Simulation summary

| Formula | Space group | experiment | Method | Remark | net magnetic moment μ [Bohr magnetons per atom] |
|---|---|---|---|---|---|
| triclinic Li1 Na2 O4 V1 | P-1, #2 | - | DFT (r2SCAN) | - | 0.00 |
| rhombohedral Co2 Er2 Fe15 | R-3m, #166 | - | DFT (r2SCAN) | 4f moments left out | 2.21 |
| ScAuSi | F-43m | - | r2SCANh | - | 0.00 |
| monoclinic Cr2 F15 Li1 Re2 | C2/c, #15 | - | r2SCAN+U | - | 0.00 |
| AgHf2O3(BO3) | P-1 | - | hybrid DFT (HSE06) | - | 0.00 |
| Ni2TiO5 | P-1 | - | r2SCAN+U | - | 0.00 |
| ScAg3Sb2 | R-3m | - | r2SCAN+rVV10 | - | 0.00 |
| monoclinic N4 Si2 Zr1 | P2<sub>1</sub>/c, #14 | - | DFT (r2SCAN) | - | 0.00 |
| CaAgAs | Pnma | - | r2SCAN+rVV10 | - | 0.00 |
| orthorhombic O5 Pt1 Zn3 | Pbam, #55 | - | DFT (r2SCAN) | - | 0.00 |
| trigonal Al1 Ba1 Sn3 | P-3, #147 | - | DFT (r2SCAN) | - | 0.00 |
| Fe5Si3 | P4/mmm | Fe5Si3 (D8_8 (Mn5Si3 type), P63/mcm): saturation moment per atom 0.606 μB (0 K) | DFT (r2SCAN) | - | 0.00 |
| LiMn2Ga | P4/mmm | - | DFT (r2SCAN) | - | 0.00 |
| Sr2Ge2Si | C2/c | - | DFT (r2SCAN) | - | 0.00 |
| trigonal Se6 Sn2 Zr1 | P-3m1, #164 | - | r2SCAN+rVV10 | - | 0.00 |
| YZr2Te3 | Amm2 | - | r2SCAN+rVV10 | the magnetic order is undecided | 0.13 |
| trigonal In2 O2 Sn1 | P-3, #147 | - | r2SCAN+rVV10 | - | 0.00 |
| orthorhombic Ir2 O1 S3 | Pnma, #62 | - | r2SCAN+rVV10 | - | 0.00 |
| orthorhombic Co1 Ni1 | Pmma, #51 | Co1 Ni1 (Fm-3m): saturation moment per atom 1.2 μB (extrapolated to 0 K and infinite field, magnetic induction) | DFT (r2SCAN) | - | 1.32 |
| Ge3N4 | I-43d | - | DFT (r2SCAN) | - | 0.00 |
| tetragonal Be1 Nb4 Si1 | P4/mcc, #124 | - | DFT (r2SCAN) | - | 0.00 |
| monoclinic Mg1 Sc5 Si1 | Cm, #8 | - | DFT (r2SCAN) | the magnetic order is undecided | 0.34 |
| monoclinic C1 Ta3 Ti1 | Pm, #6 | - | DFT (r2SCAN) | - | 0.00 |
| monoclinic Co1 O6 Ru1 Sr2 | C2/m, #12 | - | r2SCAN+U | - | 0.00 |